DFT results

compound  symmetry  functional  result  experiment
Al$_5$RhCr  P4/mmm  r2SCAN meta-GGA  μ_0M_s 0.34 T; degree of spin polarisation at the Fermi energy 9 %  -
IrPtCuS$_4$  Imma  r2SCAN meta-GGA  cohesive energy with SOC 4.39 eV/atom  -
ZnSr$_2$Te$_3$  Pnma  r²SCAN+rVV10  ΔE$_f$ -1.5 eV/atom  -
CaIn4Bi2  P21/c  r²SCAN+rVV10  theoretical electronic band gap E$_g$ with SOC included 0.00 eV  -
Mn$_2$FrP$_6$O$_{18}$  C2/m  r²SCAN+U  mean atomic volume 15 Å^3/atom  -
Pd2HfGa  P63/mmc  r2SCAN meta-GGA  plasma energy 4.74 eV; rms band velocity at the Fermi level 5.10 ×10⁵ m/s; ρλ 12.5 ×10⁻¹⁶ Ω m²; ω$_p$,min 3.48 eV; max. plasma freq. 5.26 eV; ρλ product along the best axis 10.6 ×10⁻¹⁶ Ω m²  -
lanthanum(III) sulfide  P2$_1$/m  r²SCAN+rVV10  ΔE$_f$ -2.5 eV/atom  La2S3 (phase not stated): formation enthalpy = -306.8 kcal/mol, or -2.661 eV/atom (298 K)
Ba$_4$OS$_3$  Pmm2  r²SCAN+rVV10 shifted to the HSE06 gap  threshold energy for direct absorption of 1 per micrometer 3.27 eV; theoretical blueshift of the absorption onset from the bandgap 0.18 eV; threshold energy for direct absorption of 10 per micrometer 3.69 eV; absorption coefficient at 589 nm from direct transitions 0.00 per μm; ideal solar cell efficiency for a 0.5 μm thick absorber with direct absorption only 2.6 %  -
Ca$_5$Sr$_2$Ba$_5$  C2/m  r2SCAN meta-GGA  theoretical density 2.72 g/cc  -
CoRaF$_6$  P$\bar{1}$  r²SCAN+U shifted to the HSE06 gap  589 nm refractive index for polarization 44° off the c-axis 1.74; n(589 nm) at 34° from the b axis 1.75; 589 nm refractive index along an indicatrix axis inclined at 48° to a 1.76  -
La3NSe3  C2/m  r²SCAN+rVV10  ΔE$_f$ -2.2 eV/atom  -
VLi$_2$PN$_4$  I$\bar{4}$  r²SCAN with spin–orbit coupling  E$_g$ (r2SCAN+SOC) 1.93 eV  -
C$_6$H$_8$FeKN$_3$O$_{10}$  P2/c  HSE06 hybrid DFT  theoretical minimum direct energy gap 1.56 eV  -
BaFe2AmO5  P4/mmm  r²SCAN+U  principal EFG component V$_{zz}$ at the Ba site 8.51 ×10²¹ V/m²; η of the EFG at Ba 0.08; magnitude of the Ba quadrupole coupling constant 48.6 MHz; highest nuclear quadrupole resonance frequency of barium 24.3 MHz; principal EFG component V$_{zz}$ at the Fe site -2.00 ×10²¹ V/m²; η of the EFG at Fe 0.32  -
IrRuMg$_4$La$_2$  Amm2  r2SCAN meta-GGA  single-crystal elastic constant C44 10.7 GPa; single-crystal elastic constant C55 29.0 GPa; single-crystal elastic constant C66 45.0 GPa  -
bismuth copper selenium oxide  P4/nmm  r²SCAN with spin–orbit coupling  magnitude of the valence-band spin splitting 0.00 meV; valence-band spin-splitting constant 0.00 eV Å; conduction band spin-splitting energy 0.00 meV; spin-splitting strength α in the conduction band 0.00 eV Å  -